Crystal  Theory  Vacuum level (VL) shift due to the added sheet [eV]
monolayer arsenene contacted by Zn(10-10)  r2SCAN+rVV10  -0.0409